Calculated properties

With DFT-HSE06, we obtain for Cd substituting for Ca (6-fold site) in Ca3TeO6 (P21/c) (1 in 12) a lattice constant a of 5.562 Å, a lattice constant b of 5.798 Å, a lattice constant c of 9.736 Å, a mean distance from the doped site to its 6 nearest neighbours of 2.302 Å and a change in volume per atom of -0.363 %.
With DFT-PBEsol, we obtain for a film, in (110) orientation, of HfAuAg (about 8 Å thick) a lattice constant a of 4.968 Å, a lattice constant b of 8.718 Å, a mean distance to the nearest neighbour of 2.858 Å and a height between the outermost atoms of 5.000 Å.
With DFT-r2SCAN, we obtain for Sr replacing Rb in RbGaCr2O8 (C2/m) (1 in 4) a lattice constant a of 8.592 Å, a lattice constant b of 5.450 Å, a lattice constant c of 7.723 Å, a mean distance from the doped site to its 10 nearest neighbours of 2.886 Å and a change in volume per atom of -3.470 %.
Calculations on Zr6GaBi (Pm-3) with DFT-r2SCAN yield a lattice constant a of 5.600 Å.
With DFT-r2SCAN, we obtain for Fe replacing Mn in Mn2IrN (P-6m2) (1 in 18) a lattice constant a of 2.650 Å, a lattice constant c of 6.602 Å, a mean distance from the doped site to its 3 nearest neighbours of 1.948 Å and a change in volume per atom of -0.042 %.
With DFT-r2SCAN, we obtain for Al replacing Co in NbRuCo4 (F-43m) (1 in 16) a lattice constant a of 6.682 Å, a mean distance from the doped site to its 6 nearest neighbours of 2.394 Å and a change in volume per atom of 0.821 %.
With DFT-r2SCAN, we obtain for Co replacing Fe in Sc3FeSi3 (C2/m) (1 in 6) a lattice constant a of 9.858 Å, a lattice constant b of 3.962 Å, a lattice constant c of 12.77 Å, a mean distance from the doped site to its 4 nearest neighbours of 2.289 Å and a change in volume per atom of -0.090 %.
With DFT-r2SCAN, we obtain for In replacing Mg in MgHgSi2P4 (I-4) (1 in 8) a lattice constant a of 5.695 Å, a lattice constant c of 10.39 Å, a mean distance from the doped site to its 4 nearest neighbours of 2.570 Å and a change in volume per atom of 0.423 %.
Calculations on Li replacing Ni in Ca2NiAgC (P4/mmm) (12.5% Li) with DFT-r2SCAN yield a lattice constant a of 5.143 Å, a lattice constant c of 3.644 Å, a mean distance from the doped site to its 2 nearest neighbours of 1.982 Å and a change in volume per atom of 0.977 %.
Calculations on Bi replacing Pb in BaCaPb (Pnma) (1 in 8) with DFT-r2SCAN yield a lattice constant a of 8.892 Å, a lattice constant b of 5.357 Å, a lattice constant c of 9.780 Å, a mean distance from the doped site to its 9 nearest neighbours of 3.617 Å and a change in volume per atom of -0.154 %.
Calculations on Rh2Pt (P-3m1) with DFT-r2SCAN yield a lattice constant a of 2.722 Å and a lattice constant c of 6.671 Å.
With DFT-r2SCAN, we obtain for Pt replacing Co in ThCr2Si2-type LaCo2Si2 (1 in 10) a lattice constant a of 3.966 Å, a lattice constant c of 10.31 Å, a mean distance from the doped site to its 4 nearest neighbours of 2.401 Å and a change in volume per atom of 1.347 %.
With DFT-r2SCAN, we obtain for Nb2RhAl3 (P63/mmc) a lattice constant a of 5.203 Å, a lattice constant c of 7.888 Å, a density of 6.639 g/cm³, a mean distance to the nearest neighbour of 2.597 Å and a shortest distance between two atoms of 2.494 Å.
Calculations on Cl replacing S in Cd2Hg2SSe3 (P3m1) (1 in 4) with DFT-r2SCAN yield a lattice constant a of 4.356 Å, a lattice constant c of 14.08 Å, a mean distance from the doped site to its 4 nearest neighbours of 2.892 Å and a change in volume per atom of 2.101 %.
With DFT-r2SCAN, we obtain for Ta substituting for Y in YNiGe (Pnma) (1 in 8) a lattice constant a of 6.866 Å, a lattice constant b of 4.186 Å, a lattice constant c of 7.161 Å, a mean distance from the doped site to its 16 nearest neighbours of 3.071 Å and a change in volume per atom of -2.715 %.
With DFT-PBEsol, we obtain for Ba5Au2Ga (Fmmm) a lattice constant a of 12.30 Å, a lattice constant b of 12.30 Å and a lattice constant c of 15.45 Å.
Calculations on Zr substituting for Pu in PuIr2 (Fd-3m) (1 in 8) with DFT-PBEsol yield a lattice constant a of 7.462 Å, a mean distance from the doped site to its 16 nearest neighbours of 3.114 Å and a change in volume per atom of -0.661 %.
With DFT-PBEsol, we obtain for Pt replacing Ag in TbAgCu4 (F-43m) (1 in 4) a lattice constant a of 7.003 Å, a mean distance from the doped site to its 16 nearest neighbours of 2.919 Å and a change in volume per atom of -0.945 %.
With DFT-r2SCAN, we obtain for Ga replacing Be in Be2Ge2P3As (C2) (1 in 8) a lattice constant a of 11.77 Å, a lattice constant b of 5.265 Å, a lattice constant c of 5.296 Å, a mean distance from the doped site to its 4 nearest neighbours of 2.352 Å and a change in volume per atom of 1.619 %.
Calculations on Fr2NaFeCl6 (Fm-3m) with DFT-r2SCAN yield a lattice constant a of 10.45 Å.
Calculations on TiCo2B4 (Immm) with DFT-r2SCAN yield a lattice constant a of 2.988 Å, a lattice constant b of 3.067 Å and a lattice constant c of 12.25 Å.
With DFT-PBEsol, we obtain for N substituting for O (site 2 of 3) in EuAl3B4O12 (R32) (1 in 24) a lattice constant a of 9.357 Å, a lattice constant c of 7.294 Å, a mean distance from the doped site to its nearest neighbour of 1.431 Å and a change in volume per atom of 0.520 %.
Calculations on Co replacing Rh in TiRhAl5 (P4/mmm) (1 in 4) with DFT-r2SCAN yield a lattice constant a of 4.099 Å, a lattice constant c of 6.563 Å, a mean distance from the doped site to its 8 nearest neighbours of 2.411 Å and a change in volume per atom of -1.371 %.
Calculations on Cu replacing Ag in AgAs2 (P21/c) (1 in 8) with DFT-r2SCAN yield a lattice constant a of 6.382 Å, a lattice constant b of 5.448 Å, a lattice constant c of 8.395 Å, a mean distance from the doped site to its 5 nearest neighbours of 2.561 Å and a change in volume per atom of -1.881 %.
With DFT-r2SCAN, we obtain for Zn replacing In in silver indium telluride (Pna21) (1 in 8) a lattice constant a of 7.813 Å, a lattice constant b of 9.126 Å, a lattice constant c of 7.517 Å, a mean distance from the doped site to its 4 nearest neighbours of 2.655 Å and a change in volume per atom of -1.823 %.
Calculations on Pt9AlSn2 (P4/mmm) with DFT-r2SCAN yield a lattice constant a of 3.981 Å and a lattice constant c of 11.95 Å.
With DFT-r2SCAN, we obtain for titanium orthosilicate (P63mc) a lattice constant a of 5.588 Å and a lattice constant c of 9.105 Å.
With DFT-r2SCAN, we obtain for N replacing O in Li8NbO6 (R-3) (8.33% N) a lattice constant a of 5.425 Å, a lattice constant c of 15.28 Å, a mean distance from the doped site to its 7 nearest neighbours of 2.043 Å and a change in volume per atom of 0.596 %.
Calculations on Si replacing Sb in AgCu2SbSe4 (I-42m) (1 in 4) with DFT-r2SCAN yield a lattice constant a of 5.814 Å, a lattice constant c of 11.14 Å, a mean distance from the doped site to its 4 nearest neighbours of 2.313 Å and a change in volume per atom of -2.561 %.
With DFT-PBEsol, we obtain for Ge replacing Si (site 1 of 2) in diplatinum silicide (P-62m) (11.1% Ge) a lattice constant a of 6.525 Å, a lattice constant c of 3.536 Å, a mean distance from the doped site to its 9 nearest neighbours of 2.557 Å and a change in volume per atom of 0.835 %.
With DFT-r2SCAN, we obtain for Ti5Ru4Pd (P4/mmm) a lattice constant a of 3.083 Å and a lattice constant c of 15.41 Å.
Calculations on ordered In0.6Ga0.4Sb (Cm) with DFT-r2SCAN yield a lattice constant a of 7.809 Å, a lattice constant b of 22.62 Å and a lattice constant c of 4.508 Å.